Calculated properties

H12CrN4Cl2I (#12), Br at the Cl position (BrCl), 1 in 4 by GGA-PBEsol => unit cell dimension a 9.229 angstrom, lattice parameter b 8.102 angstrom, length of lattice vector c 7.588 angstrom, average bond length at the dopant site (3 nearest neighbors) 2.366 angstrom, relative change in volume per atom 0.868 %
MnZrO3 (#148) by GGA-PBEsol => unit cell dimension a 5.392 angstrom, length of lattice vector c 14.24 angstrom
AlNbTe4, two-dimensional (2D) nanosheet by GGA-PBEsol => unit cell dimension a 3.561 angstrom, lattice parameter b 6.864 angstrom, average nearest-neighbor distance ⟨dNN⟩ 2.761 angstrom, thickness between the outermost atoms 3.519 angstrom, average nearest-neighbor distance around Nb (CN = 6) 2.784 angstrom
ordered Si0.875Ge0.125 (#146) by r2SCAN meta-GGA => unit cell dimension a 9.445 angstrom, length of lattice vector c 5.778 angstrom
Mg16In2Al3Sn3 (#5), close pair by GGA-PBE => unit cell dimension a 12.11 angstrom, lattice parameter b 10.91 angstrom, length of lattice vector c 8.160 angstrom, minimum In–In separation 3.240 angstrom
Sn2Cu5Te7 (#5), In at the Cu position (InCu) (site 2 of 3), 10% In by GGA-PBEsol => unit cell dimension a 13.61 angstrom, lattice parameter b 6.077 angstrom, length of lattice vector c 9.657 angstrom, average bond length at the dopant site (4 nearest neighbors) 2.820 angstrom, relative change in volume per atom 3.442 %
ScInAlN3 (#156), C at the N position (CN) (next to 3 Al and 3 Sc), 1 in 12 by DFT-LDA => unit cell dimension a 3.110 angstrom, length of lattice vector c 7.543 angstrom, average bond length at the dopant site (6 nearest neighbors) 2.167 angstrom, relative change in volume per atom 1.065 %
ilmenite-type MnGeO3 (R-3), B substituting for Ge, 1 in 8 by GGA-PBEsol => unit cell dimension a 4.960 angstrom, length of lattice vector c 14.30 angstrom, average bond length at the dopant site (6 nearest neighbors) 2.123 angstrom, relative change in volume per atom -2.127 %
β1-Cu3Al by GGA-PBE => unit cell dimension a 5.857 angstrom, crystallographic density Dx 7.196 g/cm^3, average nearest-neighbor distance ⟨dNN⟩ 2.536 angstrom, average nearest-neighbor distance around Cu (CN = 8) 2.536 angstrom [experimental value: a = 5.84 Å (β1, BiF3 type, listed for 300-600 C)]
full-Heusler FeCo2Ge by GGA-PBE => unit cell dimension a 5.737 angstrom [experimental value: a = 5.738 Å (298 K)]
ordered Sn0.25Si0.25Ge0.5 (#156) by GGA-PBE => unit cell dimension a 4.158 angstrom, length of lattice vector c 6.896 angstrom, crystallographic density Dx 4.696 g/cm^3, average nearest-neighbor distance ⟨dNN⟩ 2.532 angstrom, minimum interatomic distance excluding H atoms 2.504 angstrom
TiHfCN (#160) by GGA-PBE => unit cell dimension a 3.156 angstrom, length of lattice vector c 15.41 angstrom, crystallographic density Dx 9.458 g/cm^3, average nearest-neighbor distance ⟨dNN⟩ 2.209 angstrom, shortest interatomic distance d_min 2.179 angstrom